Relaxed structures from a DFT study of Mn on Ga's site at the perfect screw dislocation in GaAs (F-43m)

They can include metastable forms and reference structures, such as a clean host or a free molecule. Learned potentials proposed many of the starting structures, and made any amorphous part.

The defect in the dipole's cell (As288Ga287Mn, net moment 4 μB), relaxed in r2SCAN:
576
Lattice="21.2493 -19.6576 2.0034 20.655 19.6576 -2.0062 0 0 16.0337" pbc="T T T"
Ga 30.105 10.231 -0.974
As 27.775 9.461 -0.759
Ga 13.838 6.889 -0.672
As 13.842 9.343 -0.738
As 25.472 6.159 -0.581
Ga 16.155 10.178 -0.591
Ga 23.123 10.258 -0.57
As 16.152 12.634 -0.553
Ga 25.428 13.557 -0.592
As 18.51 6.124 -0.505
Ga 20.821 6.963 -0.491
As 20.809 9.419 -0.529
As 23.113 12.715 -0.505
Ga 18.461 13.476 -0.468
Ga 18.541 3.67 -0.364
As 18.439 15.93 -0.319
Ga 20.738 16.784 -0.292
Ga 40.733 0.403 0.027
As 20.663 19.233 -0.028
Ga 5.789 0.483 0.114
Ga 29.995 0.545 0.29
As 25.709 -3.662 0.37
Ga 14.12 -2.953 0.381
As 5.688 2.923 0.387
Ga 35.982 3.609 0.431
Ga 28.039 -2.844 0.482
As 33.675 2.734 0.601
Ga 8.003 3.696 0.623
As 11.852 -3.882 0.693
As 8.009 6.162 0.739
Ga 11.809 -6.298 0.773
As 30.418 -6.978 0.882
Ga 31.287 6.954 0.901
As 10.339 9.391 1.006
As 31.291 9.412 0.98
As 9.458 -6.971 1.119
Ga 10.331 6.933 1.076
Ga 32.72 -6.159 1.221
As 28.942 6.249 1.209
Ga 12.668 10.168 1.224
As 32.724 -3.675 1.33
As 12.725 2.788 1.335
Ga 28.955 3.826 1.279
Ga 26.615 10.276 1.288
As 15.016 6.092 1.379
Ga 24.307 6.984 1.434
As 17.322 9.379 1.431
As 24.298 9.444 1.413
As 26.615 12.739 1.362
Ga 14.983 13.447 1.441
Ga 7.038 -2.767 1.529
Ga 15.03 3.634 1.521
As 21.993 6.149 1.517
Ga 17.331 6.922 1.477
Ga 19.635 10.217 1.477
As 19.622 12.672 1.531
Ga 21.932 13.514 1.524
As 4.737 -3.64 1.587
Ga 35.046 -2.927 1.602
As 26.669 2.893 1.559
As 10.711 -0.567 1.66
As 19.712 2.848 1.674
Ga 22.017 3.693 1.653
As 21.896 15.966 1.685
As 34.894 -0.481 1.907
Ga 12.944 0.371 1.918
Ga 26.609 0.422 1.865
As 17.504 -0.453 2.02
As 24.34 -0.403 1.966
Ga 2.284 0.439 2.006
Ga 19.798 0.401 1.96
Ga 37.219 0.376 2.008
As 6.956 -0.332 2.098
As 20.009 -16.805 2.293
Ga 22.311 -15.951 2.309
As 22.199 -3.694 2.281
Ga 17.57 -2.904 2.272
Ga 24.504 -2.843 2.308
As 22.284 -13.498 2.446
As 19.921 -6.988 2.442
Ga 22.232 -6.146 2.444
As 15.268 -3.751 2.402
As 37.171 2.816 2.387
Ga 4.535 3.732 2.409
Ga 17.625 -12.743 2.492
Ga 24.595 -12.66 2.52
As 17.618 -10.285 2.543
As 24.593 -10.203 2.55
Ga 19.932 -9.444 2.493
Ga 15.278 -6.205 2.539
As 15.309 -13.584 2.59
As 26.911 -6.906 2.611
As 29.275 -3.638 2.638
Ga 10.61 -2.914 2.612
Ga 26.906 -9.361 2.684
As 9.176 3.014 2.725
Ga 32.478 3.636 2.737
Ga 12.965 -9.476 2.759
As 12.967 -7.027 2.773
Ga 29.243 -6.106 2.809
As 32.477 6.102 2.832
Ga 30.025 0.601 2.896
Ga 30.111 10.249 3.037
Ga 9.075 0.609 3.069
As 33.923 -7.039 3.219
Ga 8.287 -6.101 3.187
As 30.129 3.006 3.24
Ga 11.524 3.642 3.238
As 11.521 6.111 3.151
Ga 13.842 6.916 3.344
Ga 27.782 7.009 3.267
As 13.83 9.377 3.281
As 27.783 9.464 3.265
As 8.313 -3.63 3.362
Ga 31.57 -2.919 3.378
As 25.469 6.183 3.435
Ga 16.151 10.189 3.42
Ga 23.122 10.248 3.435
Ga 25.426 13.548 3.407
Ga 25.489 3.728 3.543
As 18.504 6.111 3.502
Ga 20.817 6.953 3.513
As 20.808 9.41 3.476
As 16.141 12.646 3.461
As 23.113 12.704 3.498
Ga 18.453 13.483 3.545
As 36.227 -3.756 3.586
As 16.218 2.81 3.583
Ga 18.53 3.655 3.644
Ga 38.525 -2.905 3.706
Ga 3.542 -2.833 3.651
As 23.186 2.885 3.676
As 18.422 15.939 3.698
Ga 20.725 16.791 3.725
As 27.905 -0.341 3.855
As 38.457 -0.453 3.95
As 3.386 -0.394 3.993
As 20.96 -0.425 3.989
Ga 16.264 0.371 3.963
Ga 23.238 0.436 3.953
Ga 40.749 0.403 4.004
As 20.636 19.24 3.998
As 13.935 -0.481 4.068
Ga 5.653 0.441 4.078
Ga 33.901 0.369 4.056
As 23.482 -16.77 4.289
Ga 18.827 -15.997 4.329
As 18.737 -3.726 4.289
Ga 21.038 -2.874 4.256
As 31.667 -0.568 4.31
Ga 18.761 -6.18 4.44
As 25.689 -3.639 4.385
Ga 14.076 -2.926 4.387
As 5.71 2.909 4.397
As 18.801 -13.541 4.474
As 25.761 -13.472 4.531
Ga 21.113 -12.696 4.459
As 21.104 -10.24 4.499
Ga 23.419 -9.398 4.536
As 16.452 -7.021 4.528
As 23.41 -6.941 4.476
Ga 27.989 -2.77 4.459
Ga 35.986 3.635 4.455
Ga 14.145 -12.762 4.64
Ga 16.456 -9.475 4.564
Ga 25.725 -6.098 4.567
As 33.682 2.786 4.639
Ga 28.074 -12.653 4.704
As 14.145 -10.31 4.712
As 28.075 -10.201 4.713
As 11.742 -3.662 4.678
Ga 7.998 3.835 4.684
Ga 11.757 -6.146 4.773
As 7.987 6.258 4.763
As 30.41 -6.968 4.88
Ga 31.283 6.941 4.901
Ga 30.4 -9.423 4.953
As 10.33 9.428 5.018
As 31.288 9.401 4.982
As 9.449 -6.946 5.136
Ga 10.329 6.964 5.084
Ga 32.762 -6.299 5.216
As 28.962 6.165 5.229
As 32.803 -3.883 5.3
Ga 28.957 3.699 5.336
Ga 12.662 10.185 5.266
Ga 26.604 10.289 5.294
As 12.721 2.735 5.373
As 15.014 6.072 5.384
Ga 24.296 6.993 5.446
As 17.324 9.373 5.434
As 24.292 9.449 5.424
As 26.599 12.741 5.374
Ga 7.059 -2.81 5.502
Ga 15.03 3.608 5.538
As 21.986 6.155 5.526
Ga 17.33 6.914 5.484
Ga 19.639 10.214 5.482
As 19.63 12.671 5.533
Ga 14.974 13.448 5.466
Ga 21.942 13.515 5.528
As 4.745 -3.656 5.585
Ga 35.072 -2.954 5.602
As 26.64 2.927 5.567
Ga 9.04 0.556 5.675
As 19.71 2.85 5.68
Ga 22.013 3.701 5.659
As 21.913 15.972 5.684
Ga 26.736 0.488 5.831
As 35.14 -0.504 5.936
Ga 19.778 0.4 5.938
As 17.496 -0.461 5.967
As 6.832 -0.389 6.027
As 24.434 -0.379 5.973
Ga 37.381 0.378 6.02
Ga 12.851 0.329 6.133
Ga 2.276 0.439 6.052
As 20.009 -16.807 6.297
Ga 22.311 -15.958 6.312
As 22.205 -3.681 6.298
Ga 17.558 -2.909 6.264
Ga 24.508 -2.821 6.334
As 15.259 -3.76 6.381
As 37.197 2.813 6.387
Ga 4.531 3.732 6.391
As 22.287 -13.503 6.452
Ga 17.631 -12.732 6.504
Ga 24.597 -12.661 6.529
Ga 19.937 -9.436 6.505
As 19.927 -6.98 6.456
Ga 15.275 -6.214 6.533
Ga 22.239 -6.136 6.458
As 15.317 -13.566 6.61
As 17.623 -10.275 6.557
As 24.587 -10.206 6.558
As 26.896 -6.925 6.613
As 29.217 -3.645 6.61
Ga 12.96 -9.481 6.732
Ga 26.905 -9.382 6.687
As 12.958 -7.027 6.719
As 9.171 2.87 6.657
Ga 29.212 -6.103 6.804
Ga 10.608 -3.014 6.826
Ga 32.437 3.647 6.776
As 32.462 6.111 6.846
As 31.649 -0.587 6.901
Ga 30.106 10.235 7.042
As 10.696 -0.589 7.084
As 11.508 6.104 7.146
Ga 8.267 -6.107 7.208
Ga 31.555 -3.011 7.18
Ga 11.48 3.641 7.209
Ga 27.773 7.023 7.241
As 33.904 -7.02 7.289
As 30.126 2.879 7.319
Ga 13.84 6.889 7.346
As 13.843 9.343 7.281
As 27.776 9.468 7.257
As 8.271 -3.65 7.403
As 25.465 6.189 7.441
Ga 16.157 10.177 7.426
Ga 23.125 10.257 7.447
Ga 25.43 13.557 7.424
As 18.512 6.123 7.513
Ga 20.823 6.963 7.526
As 20.811 9.419 7.488
As 16.153 12.633 7.465
As 23.115 12.715 7.511
Ga 18.462 13.474 7.549
As 36.201 -3.757 7.623
As 16.243 2.816 7.601
Ga 25.476 3.738 7.574
Ga 38.505 -2.907 7.731
Ga 3.561 -2.826 7.651
As 23.175 2.888 7.682
Ga 18.542 3.67 7.653
As 18.439 15.928 7.697
Ga 20.739 16.783 7.724
As 27.783 -0.371 7.929
Ga 33.802 0.331 7.858
Ga 23.224 0.436 7.93
As 38.448 -0.459 8.023
As 3.486 -0.382 8.006
As 20.928 -0.419 7.982
Ga 16.428 0.38 7.968
Ga 40.731 0.402 8.045
As 20.663 19.232 7.989
As 14.187 -0.504 8.057
Ga 5.789 0.484 8.131
As 23.474 -16.767 8.301
Ga 18.84 -15.988 8.338
As 18.716 -3.72 8.294
Ga 21.017 -2.868 8.26
Ga 29.994 0.568 8.298
Ga 18.749 -6.175 8.447
As 25.685 -3.648 8.401
Ga 14.122 -2.954 8.397
As 5.688 2.924 8.404
Ga 35.982 3.61 8.446
As 18.81 -13.536 8.481
As 25.764 -13.47 8.543
Ga 21.119 -12.694 8.465
As 21.108 -10.24 8.507
Ga 23.42 -9.398 8.547
As 16.438 -7.013 8.537
As 23.41 -6.944 8.487
Ga 27.988 -2.782 8.496
Ga 16.446 -9.47 8.574
Ga 25.724 -6.102 8.577
As 33.675 2.738 8.613
Ga 8.004 3.698 8.64
Ga 14.133 -12.744 8.652
Ga 28.071 -12.627 8.749
As 14.125 -10.282 8.72
As 28.072 -10.176 8.74
As 11.852 -3.881 8.709
Ga 11.81 -6.296 8.789
As 8.008 6.165 8.755
As 30.38 -6.908 8.899
Ga 31.29 6.96 8.917
Ga 30.395 -9.387 8.974
As 10.333 9.406 9.011
As 31.292 9.417 8.997
As 9.459 -6.968 9.135
Ga 10.328 6.943 9.086
Ga 32.701 -6.138 9.238
As 28.943 6.262 9.224
Ga 12.665 10.177 9.236
As 32.668 -3.655 9.338
As 12.727 2.785 9.35
Ga 28.955 3.841 9.292
Ga 26.616 10.279 9.307
As 15.018 6.091 9.395
As 17.324 9.378 9.447
As 24.297 9.451 9.436
As 26.616 12.74 9.38
Ga 7.04 -2.767 9.545
Ga 15.032 3.633 9.538
As 21.992 6.155 9.538
Ga 17.333 6.922 9.493
Ga 24.304 6.994 9.46
Ga 19.637 10.216 9.494
As 19.625 12.671 9.547
Ga 14.979 13.451 9.454
Ga 21.935 13.513 9.541
As 4.739 -3.64 9.603
Ga 35.013 -2.921 9.62
As 26.659 2.932 9.564
As 10.712 -0.567 9.677
As 19.712 2.85 9.694
Ga 22.015 3.699 9.673
As 21.899 15.966 9.7
As 34.884 -0.476 9.926
Ga 12.945 0.37 9.935
Ga 26.589 0.476 9.861
As 17.503 -0.452 10.038
As 24.338 -0.403 9.979
Ga 2.284 0.439 10.023
Ga 19.797 0.402 9.981
Ga 37.214 0.375 10.026
As 6.957 -0.332 10.114
As 20.008 -16.806 10.31
Ga 22.311 -15.952 10.326
As 22.185 -3.69 10.294
Ga 17.569 -2.903 10.289
As 15.268 -3.75 10.419
Ga 24.489 -2.85 10.357
As 37.168 2.816 10.403
Ga 4.534 3.733 10.426
As 22.284 -13.498 10.463
Ga 17.626 -12.743 10.508
Ga 24.595 -12.659 10.537
Ga 19.931 -9.444 10.51
As 19.918 -6.988 10.458
Ga 22.228 -6.142 10.464
As 15.31 -13.582 10.606
As 17.618 -10.284 10.56
As 24.591 -10.201 10.568
As 26.896 -6.896 10.636
Ga 15.279 -6.204 10.555
Ga 10.611 -2.914 10.629
Ga 26.903 -9.353 10.705
As 29.216 -3.536 10.669
As 9.176 3.014 10.741
Ga 12.967 -9.474 10.775
As 12.968 -7.025 10.79
Ga 32.489 3.648 10.75
As 32.482 6.111 10.848
Ga 29.204 -6.04 10.855
Ga 30.028 0.635 10.901
Ga 9.076 0.609 11.086
Ga 30.111 10.248 11.054
As 33.916 -7.028 11.229
Ga 8.288 -6.1 11.205
As 30.142 3.033 11.25
Ga 11.524 3.642 11.249
As 11.522 6.11 11.158
Ga 27.782 7.009 11.287
As 13.83 9.38 11.291
As 27.783 9.465 11.284
As 8.314 -3.629 11.379
Ga 31.544 -2.882 11.419
Ga 13.841 6.919 11.357
Ga 16.151 10.191 11.433
Ga 25.426 13.548 11.425
As 18.504 6.112 11.52
As 25.47 6.182 11.459
Ga 20.816 6.956 11.533
As 20.808 9.412 11.495
Ga 23.121 10.25 11.456
As 16.143 12.647 11.472
As 23.113 12.706 11.517
As 36.22 -3.752 11.593
As 16.218 2.81 11.602
Ga 25.491 3.724 11.567
Ga 18.454 13.484 11.558
Ga 38.521 -2.904 11.717
Ga 3.544 -2.834 11.667
As 23.186 2.886 11.695
Ga 18.53 3.656 11.663
As 18.425 15.939 11.708
Ga 20.726 16.79 11.738
As 27.917 -0.343 11.761
As 38.455 -0.452 11.966
As 3.386 -0.395 12.01
As 20.962 -0.425 12.008
Ga 16.264 0.371 11.982
Ga 23.241 0.435 11.966
Ga 40.748 0.403 12.02
As 20.636 19.239 12.013
As 13.936 -0.482 12.086
Ga 5.653 0.44 12.094
Ga 33.895 0.374 12.078
As 23.481 -16.77 12.306
Ga 18.825 -15.999 12.346
As 18.735 -3.726 12.308
Ga 21.036 -2.875 12.275
As 31.655 -0.543 12.346
As 25.734 -3.634 12.368
Ga 14.077 -2.926 12.405
As 5.71 2.908 12.414
As 18.799 -13.543 12.491
As 25.762 -13.472 12.548
Ga 21.111 -12.699 12.476
As 21.1 -10.244 12.516
As 16.451 -7.019 12.545
As 23.399 -6.951 12.494
Ga 18.76 -6.179 12.457
Ga 35.987 3.636 12.472
Ga 16.458 -9.473 12.581
Ga 23.413 -9.404 12.555
Ga 25.7 -6.077 12.589
Mn 28.041 -2.691 12.648
Ga 14.149 -12.757 12.657
Ga 28.074 -12.65 12.721
As 14.147 -10.306 12.728
As 28.075 -10.198 12.729
As 11.743 -3.662 12.696
As 33.683 2.791 12.656
Ga 7.997 3.835 12.7
Ga 11.758 -6.147 12.79
As 7.987 6.256 12.778
As 30.405 -6.959 12.893
Ga 31.284 6.936 12.919
Ga 30.399 -9.416 12.962
As 10.338 9.414 13.021
As 31.287 9.398 13
Ga 10.334 6.957 13.092
As 9.45 -6.946 13.153
Ga 32.758 -6.288 13.227
As 28.962 6.156 13.247
As 32.808 -3.873 13.313
Ga 12.664 10.185 13.278
Ga 26.603 10.287 13.313
As 12.72 2.736 13.388
Ga 28.966 3.687 13.354
As 15.011 6.074 13.399
As 17.322 9.375 13.45
As 24.292 9.445 13.445
As 26.599 12.739 13.392
Ga 7.06 -2.81 13.519
As 21.986 6.154 13.545
Ga 17.327 6.916 13.501
Ga 24.298 6.987 13.469
Ga 19.636 10.216 13.499
As 19.628 12.673 13.55
Ga 14.98 13.448 13.477
Ga 21.94 13.517 13.545
As 4.745 -3.657 13.603
Ga 35.077 -2.951 13.615
As 26.66 2.88 13.572
Ga 15.028 3.609 13.553
Ga 9.04 0.556 13.692
As 19.711 2.849 13.698
Ga 22.014 3.7 13.676
As 21.911 15.973 13.701
Ga 26.761 0.416 13.82
As 17.498 -0.461 13.985
As 35.141 -0.502 13.952
As 6.832 -0.389 14.044
As 24.441 -0.402 13.978
Ga 19.781 0.399 13.956
Ga 37.382 0.379 14.037
Ga 12.85 0.329 14.15
Ga 2.276 0.439 14.069
As 20.008 -16.808 14.313
Ga 22.31 -15.959 14.329
As 22.208 -3.689 14.314
Ga 17.56 -2.909 14.284
Ga 24.523 -2.855 14.317
As 15.26 -3.76 14.401
As 37.198 2.814 14.405
Ga 4.53 3.729 14.408
As 22.286 -13.504 14.469
Ga 17.63 -12.733 14.521
Ga 24.597 -12.662 14.546
Ga 19.935 -9.439 14.522
As 19.922 -6.984 14.474
Ga 22.233 -6.142 14.474
As 15.317 -13.565 14.628
As 17.622 -10.277 14.574
As 24.589 -10.209 14.574
As 26.905 -6.923 14.625
Ga 15.275 -6.214 14.551
Ga 12.96 -9.482 14.749
Ga 26.905 -9.378 14.703
As 12.957 -7.027 14.737
As 29.303 -3.713 14.663
As 9.17 2.87 14.673
Ga 10.608 -3.015 14.843
Ga 32.437 3.64 14.796
Ga 29.241 -6.141 14.86
As 31.656 -0.611 14.94
As 32.46 6.105 14.865
As 10.695 -0.59 15.1
Ga 8.266 -6.108 15.226
Ga 31.59 -3.044 15.236
Ga 11.479 3.641 15.225
As 11.507 6.103 15.163
As 33.912 -7.02 15.295
As 30.129 2.861 15.34
Ga 27.774 7.013 15.259
As 8.27 -3.651 15.42
As 36.217 -3.757 15.631
As 16.241 2.817 15.617
Ga 25.492 3.695 15.592
Ga 38.515 -2.907 15.742
Ga 3.559 -2.826 15.668
As 23.18 2.877 15.696
Ga 33.804 0.326 15.878
Ga 23.236 0.424 15.937
As 38.452 -0.459 16.038
As 3.485 -0.382 16.022
As 20.936 -0.424 15.997
As 27.796 -0.422 15.954
Ga 16.427 0.381 15.985
As 14.186 -0.502 16.074
As 23.474 -16.768 16.318
As 18.722 -3.721 16.313
Ga 21.026 -2.872 16.277
Ga 18.84 -15.988 16.355
As 18.809 -13.536 16.499
Ga 21.119 -12.695 16.481
As 21.108 -10.241 16.524
As 23.411 -6.948 16.501
Ga 18.749 -6.177 16.465
As 25.763 -13.473 16.559
Ga 16.445 -9.471 16.591
Ga 23.42 -9.402 16.563
As 16.437 -7.014 16.556
Ga 25.729 -6.114 16.589
Ga 14.131 -12.747 16.67
As 14.124 -10.284 16.738
Ga 28.07 -12.631 16.764
As 28.076 -10.183 16.754
Ga 30.414 -9.432 16.989
